First-principles data

[rev-vdW-DF2//r2SCAN+rVV10] hydroxylated α-cristobalite SiO2(101) with 4.9 single silanols per nm², reaction O-Co(C5H5)* + iPrOH → O-Co(OiPr)* + CpH (co-reactant's ligand exchange; following O-H* + CoCp2 → O-Co(C5H5)* + CpH; the grafted Co is bonded to one O and one OH of the surface), 1.63 nm² simulation cell (remark: r2SCAN+rVV10 missed its lab check on barriers; a second program differs on some of this step's energies; its electronic state is in doubt; the reference surface isn't in its lowest form; the reference surface relaxed to a lower form): energy barrier measured from the adsorbed state = 1.16 eV, overall activation energy, largest rise from any state to a later one, with desorption included = 1.44 eV